Task: estimate the r2SCAN result for Pd2Zn3Al [C2/c, No. 15] (remark: metallic, and in good metals electrons carry most of the heat).
Answer: K/G 3.79, longitudinal wave velocity 4.74 km/s, S-wave velocity V_S 2.10 km/s, Debye sound velocity v_D 2.36 km/s, T_D 292 K and minimum lattice thermal conductivity 0.85 W/(m·K)

Q: What does r2SCAN give for Ba(NO2)2·H2O [P6_5, No. 170]?
A: The electric field gradient V_zz at Ba is -4.08 ×10²¹ V/m², the quadrupole asymmetry parameter for barium is 0.98, the Ba NQCC (absolute value) is 23.3 MHz and the highest ν_NQR(Ba) is 13.4 MHz.

Q: What does r2SCAN+rVV10 give for Y4ZrSb5 [I4/m]?
A: The reflectance at 450 nm is 40 %, the reflectance at 550 nm is 42 %, the reflectance at 633 nm is 41 % and the reflectance at 650 nm is 41 %.

Task: estimate the r2SCAN result for Mg4Pd2Zn [P4/mmm, No. 123].
Answer: width of the hyperbolic region 0.00 eV and mean ε2 over 800–2500 nm (interband only, no Drude term) 36